Computed values

compound, space group, case, theory, remark, result
amorphous In-Zn oxide (In:Zn = 1:2), -, "Zn atom (neighbours O at 1.85, 1.88 and 1.95 Å; nearest metal Zn at 2.90 Å; 2.43 Å from the defect) at an O vacancy (charge +2; the missing O was bonded to 2 In and 2 Zn; nearest metals In at 2.2 Å, Zn at 2.3 Å, Zn at 2.4 Å, In at 2.6 Å and Zn at 3.4 Å)", LAK ΔSCF on r2SCAN geometries, "not checked against measurements; a learned potential made the glass; includes a lasting rearrangement of the glass; without the cell's charged background, about 0.2 eV higher per unit of positive charge", Zn 2p binding energy relative to the average for zinc in the defect-free film 1.09 eV
"In-Ga-Zn oxide (amorphous, 3:1:2 metal atomic ratio)", -, "Zn atom (neighbours O at 1.87, 1.97, 1.98 and 2.01 Å; nearest metal Zn at 2.85 Å), defect-free, quenched sample 5", HSE06 ΔSCF on r2SCAN geometries, not checked against measurements; a learned potential made the glass, Zn 2p binding energy relative to the average for zinc in the defect-free film 0.01 eV
amorphous In-Zn oxide (In:Zn = 1:3), -, "Zn atom (neighbours O at 1.96, 1.98, 2.02 and 2.03 Å; nearest metal Zn at 2.67 Å; 3.21 Å from the defect) at interstitial H (charge +1; as a hydroxyl; nearest metals Zn at 2.5 Å, Zn at 2.5 Å, Zn at 2.6 Å, Zn at 2.6 Å and Zn at 2.6 Å)", HSE06 ΔSCF on r2SCAN geometries, "not checked against measurements; a learned potential made the glass; includes a lasting rearrangement of the glass; without the cell's charged background, about 0.2 eV higher per unit of positive charge", Zn 2p binding energy relative to the average for zinc in the defect-free film -0.15 eV
InGaZnO4 in the amorphous phase, -, "Zn atom (neighbours O at 1.94, 2.04 and 2.10 Å; H at 1.66 Å; nearest metal Ga at 3.00 Å; 1.59 Å from the defect) at an O vacancy holding one H (charge -1; as H on metal; the missing O was bonded to 2 In and 2 Zn; nearest metals Zn at 1.6 Å, Zn at 2.2 Å, In at 2.3 Å, In at 2.6 Å and Zn at 3.1 Å)", LAK ΔSCF on r2SCAN geometries, "not checked against measurements; a learned potential made the glass; it may ionize in a larger cell; metals trap two of the electrons, and in HSE06 such forms are almost never as stable as charge +1; includes a lasting rearrangement of the glass; without the cell's charged background, about 0.2 eV higher per unit of positive charge", Zn 2p binding energy relative to the average for zinc in the defect-free film 0.53 eV
wurtzite GaN, -, "V_N-Zn_Ga associate, charge +2, atom: Zn with 3 N at 1.93 to 1.94 Å, part of the defect", PBEsol ΔSCF on r2SCAN geometries, "such values missed their lab check, which had only other elements", Zn 2p BE shift referenced to the zinc-on-gallium defect with charge -1 1.97 eV
"In-Ga-Zn oxide (amorphous, 1:3:6 metal atomic ratio)", -, "Zn atom (with a share of the trapped electrons; neighbours O at 2.03, 2.03 and 2.05 Å; nearest metal Zn at 2.49 Å; 2.82 Å from the defect) at an O vacancy holding one H (charge -1; as H on metal; the missing O was bonded to 1 In and 2 Zn; nearest metals Zn at 1.8 Å, In at 2.1 Å, Zn at 2.8 Å, Zn at 2.8 Å and Zn at 3.0 Å)", LAK ΔSCF on r2SCAN geometries, "not checked against measurements; a learned potential made the glass; it may ionize in a larger cell; metals trap two of the electrons, and in HSE06 such forms are almost never as stable as charge +1; without the cell's charged background, about 0.2 eV higher per unit of positive charge", Zn 2p binding energy relative to the average for zinc in the defect-free film -0.27 eV
amorphous InGaZnO4 with an amorphous HfO2 overlayer, -, Zn atom (bonded to 4 O at 1.87 to 2.11 Å; 4.0 Å from the defect's centre; 1.3 Å into the amorphous HfO2 from the interface) at an O vacancy with added F (charge +1; 0.8 Å into the amorphous InGaZnO4 from the interface) in a stack, HSE06 ΔSCF, atoms' shifts narrowly missed their lab check; one small model of the interface; includes a wider rearrangement of the stack; atoms move off their sites; the band offset between the layers probably has the wrong sign, Zn 2p binding energy shift relative to the average inside the defect-free amorphous InGaZnO4 -0.16 eV
amorphous gallium zinc oxide with an atomic Ga:Zn ratio of 1:5, -, "Zn atom (neighbours O at 1.91, 1.97, 2.00 and 2.13 Å; nearest metal Ga at 2.74 Å; 2.55 Å from the defect) at interstitial H (charge +1; as a hydroxyl; nearest metals Zn at 2.4 Å, Zn at 2.5 Å, Zn at 2.5 Å, Zn at 2.6 Å and Zn at 2.6 Å)", r2SCAN ΔSCF, "not checked against measurements; a learned potential made the glass; without the cell's charged background, about 0.2 eV higher per unit of positive charge", Zn 2p binding energy relative to the average for zinc in the defect-free film 0.32 eV
"In-Ga-Zn oxide (amorphous, 1:3:2 metal atomic ratio)", -, metal with a share of the trapped electrons at an O vacancy holding one H (charge -1; with two electrons trapped on metals), HSE06 ΔSCF on r2SCAN geometries, "not checked against measurements; a learned potential made the glass; without the cell's charged background, about 0.2 eV higher per unit of positive charge; most sites may ionize in a larger cell; some sites include a lasting rearrangement of the glass; most sites are probably less stable than at charge +1", "average Zn 2p binding energy shift for 5 sites occupied by Zn, with respect to the Zn average in the defect-free film -0.29 eV; Zn 2p CLS (min. of 5 Zn sites, site BE minus average Zn BE in the defect-free film) -0.98 eV; highest zinc 2p binding-energy shift among the 5 sites occupied by zinc, with that element's mean in the defect-free film taken as zero 0.35 eV"
"In-Ga-Zn oxide (amorphous, 5:1:6 metal atomic ratio)", -, "Zn atom (neighbours O at 1.90, 1.93 and 1.93 Å; H at 1.71 Å; nearest metal In at 2.95 Å; 1.71 Å from the defect) at an O vacancy holding one H (charge -1; as H on metal; the missing O was bonded to 2 In and 2 Zn; nearest metals Zn at 1.9 Å, In at 2.1 Å, In at 2.1 Å, Zn at 2.5 Å and In at 3.2 Å)", LAK ΔSCF on r2SCAN geometries, "not checked against measurements; a learned potential made the glass; it may ionize in a larger cell; metals trap two of the electrons, and in HSE06 such forms are almost never as stable as charge +1; without the cell's charged background, about 0.2 eV higher per unit of positive charge", Zn 2p binding energy relative to the average for zinc in the defect-free film 0.28 eV
"In-Ga-Zn oxide (amorphous, 2:1:1 metal atomic ratio)", -, "Zn atom (neighbours O at 1.90, 1.91 and 2.02 Å; H at 1.70 Å; nearest metal In at 2.97 Å; 1.7 Å from the defect) at an O vacancy holding one H (charge +1; as H on metal; the missing O was bonded to 3 In and 1 Zn; nearest metals Zn at 1.9 Å, In at 2.2 Å, In at 2.4 Å, In at 2.6 Å and In at 3.5 Å)", r2SCAN ΔSCF, "not checked against measurements; a learned potential made the glass; without the cell's charged background, about 0.2 eV higher per unit of positive charge", Zn 2p binding energy relative to the average for zinc in the defect-free film 0.39 eV
"In-Ga-Zn oxide (amorphous, 1:1:4 metal atomic ratio)", -, "Zn atom (neighbours O at 1.85, 1.89 and 1.92 Å; nearest metal Zn at 2.77 Å; 2.44 Å from the defect) at an O vacancy (charge +2; the missing O was bonded to 1 In and 3 Zn; nearest metals Zn at 2.4 Å, Zn at 2.4 Å, Zn at 2.4 Å, In at 2.6 Å and Zn at 3.1 Å)", LAK ΔSCF on r2SCAN geometries, "not checked against measurements; a learned potential made the glass; includes a lasting rearrangement of the glass; without the cell's charged background, about 0.2 eV higher per unit of positive charge", Zn 2p binding energy relative to the average for zinc in the defect-free film 0.61 eV
wurtzite ZnO, P63mc, "In on Zn's site, charge +1, atom: Zn with 4 O at 1.95 to 2.02 Å, 3.3 Å from the defect", HSE06 ΔSCF on r2SCAN geometries, "such values missed their lab check, which had only other elements", Zn 2p core-level shift (CLS) referenced to the ideal bulk crystal 0.52 eV
amorphous Al2O3 on amorphous InGaZnO4, -, Zn atom (bonded to 4 O at 1.91 to 2.21 Å; 3.9 Å from the defect's centre; 1.8 Å into the amorphous InGaZnO4 from the interface) at an O vacancy with added 2 H (charge +4; 1.8 Å into the amorphous InGaZnO4 from the interface) in a stack, PBEsol ΔSCF on HSE06 geometries, atoms' shifts narrowly missed their lab check; one small model of the interface; includes a wider rearrangement of the stack; atoms move off their sites; the passivant doesn't stay bonded at the defect; the defect has rebonded away from its first site, "Zn 2p CLS vs. the same atom with the defect absent 0.76 eV; initial-state contribution to the Zn 2p core-level shift relative to the same atom without the defect 0.77 eV; Zn 2p ΔBE, final-state part (with defect minus without, same atom) -0.01 eV"
"In-Ga-Zn oxide (amorphous, 2:2:1 metal atomic ratio)", -, "Zn atom (neighbours O at 1.91, 1.94, 1.99 and 2.02 Å; nearest metal In at 3.08 Å), defect-free, quenched sample 3", r2SCAN ΔSCF, not checked against measurements; a learned potential made the glass, Zn 2p binding energy relative to the average for zinc in the defect-free film 0.21 eV
amorphous In-Ga-Zn oxide (In:Ga:Zn = 5:1:3), -, "Zn atom (neighbours O at 2.06, 2.07, 2.10 and 2.22 Å; H at 1.72 Å; nearest metal Zn at 3.02 Å; 1.72 Å from the defect) at interstitial H (charge -1; as H on metal; nearest metals Zn at 1.7 Å, In at 2.0 Å, In at 3.0 Å, Zn at 3.1 Å and In at 3.5 Å)", r2SCAN ΔSCF, "not checked against measurements; a learned potential made the glass; usually not the lowest form at this charge; without the cell's charged background, about 0.2 eV higher per unit of positive charge", Zn 2p binding energy relative to the average for zinc in the defect-free film -0.30 eV
α-Al2O3, "R-3c, No. 167", "V_O-Zn_Al associate, charge +1, atom: Zn with 5 O at 1.91 to 2.10 Å, part of the defect", HSE06 ΔSCF on r2SCAN geometries, "such values missed their lab check, which had only other elements", Zn 2p BE shift referenced to the zinc-on-aluminum defect with charge -1 1.55 eV
"In-Ga-Zn oxide (amorphous, 10:1:1 metal atomic ratio)", -, "Zn atom (neighbours O at 1.91, 1.92, 2.01 and 2.04 Å; nearest metal In at 3.06 Å), defect-free, quenched sample 4", HSE06 ΔSCF on r2SCAN geometries, not checked against measurements; a learned potential made the glass, Zn 2p binding energy relative to the average for zinc in the defect-free film -0.03 eV
amorphous In3GaZn2O8 with an amorphous Al2O3 overlayer, -, Zn atom (bonded to 5 O at 1.95 to 2.22 Å; 2.0 Å into the amorphous In3GaZn2O8 from the interface) in a stack, r2SCAN ΔSCF on HSE06 geometries, atoms' shifts narrowly missed their lab check; one small model of the interface, "Zn 2p core-electron binding energy shift (ΔCEBE), with the a-In3GaZn2O8 interior average set to zero 0.62 eV"
amorphous InGa3Zn2O8 with an amorphous HfO2 overlayer, -, Zn atom (bonded to 4 O at 1.90 to 2.02 Å; 6.2 Å into the amorphous InGa3Zn2O8 from the interface) in a stack, HSE06 ΔSCF, atoms' shifts narrowly missed their lab check; one small model of the interface, "Zn 2p core-electron binding energy shift (ΔCEBE), with the a-InGa3Zn2O8 interior average set to zero -0.45 eV"
amorphous indium zinc oxide with an atomic In:Zn ratio of 1:5, -, "Zn atom (with a share of the trapped electrons; neighbours O at 1.98, 1.99 and 2.00 Å; nearest metal In at 2.60 Å; 2.25 Å from the defect) at interstitial H (charge -1; as a hydroxyl; nearest metals Zn at 2.3 Å, Zn at 2.3 Å, Zn at 2.6 Å, Zn at 2.7 Å and Zn at 2.9 Å)", r2SCAN ΔSCF, "not checked against measurements; a learned potential made the glass; it may ionize in a larger cell; metals trap two of the electrons, and in HSE06 such forms are almost never as stable as charge +1; without the cell's charged background, about 0.2 eV higher per unit of positive charge", Zn 2p binding energy relative to the average for zinc in the defect-free film -0.22 eV
"In-Ga-Zn oxide (amorphous, 4:2:3 metal atomic ratio)", -, "Zn atom (neighbours O at 1.93, 2.00, 2.02, 2.07 and 2.48 Å; nearest metal Zn at 2.98 Å), defect-free, quenched sample 5", r2SCAN ΔSCF, not checked against measurements; a learned potential made the glass, Zn 2p binding energy relative to the average for zinc in the defect-free film -0.07 eV
"In-Ga-Zn oxide (amorphous, 1:4:1 metal atomic ratio)", -, "Zn atom (with a share of the trapped electrons; neighbours O at 1.94, 1.97 and 2.19 Å; nearest metal Ga at 2.37 Å; 2.88 Å from the defect) at interstitial H (charge -1; as a hydroxyl; nearest metals Ga at 2.4 Å, Ga at 2.4 Å, Ga at 2.4 Å, Ga at 2.5 Å and Ga at 2.8 Å)", HSE06 ΔSCF on r2SCAN geometries, "not checked against measurements; a learned potential made the glass; it may ionize in a larger cell; metals trap two of the electrons, and in HSE06 such forms are almost never as stable as charge +1; without the cell's charged background, about 0.2 eV higher per unit of positive charge", Zn 2p binding energy relative to the average for zinc in the defect-free film -0.57 eV
amorphous Al2O3 on amorphous InGaZn4O7, -, Zn atom (bonded to 3 O at 1.86 to 1.95 Å; 3.1 Å from the defect's centre; 1.6 Å into the amorphous InGaZn4O7 from the interface) at an O vacancy with 2 N in place of 2 O beside it (charge +3; spin moment 1 μB; 1.3 Å into the amorphous Al2O3 from the interface) in a stack, HSE06 ΔSCF, atoms' shifts narrowly missed their lab check; one small model of the interface; the mean of any spin-split line; includes a wider rearrangement of the stack; atoms move off their sites, Zn 2p CLS vs. the same atom with the defect absent 1.05 eV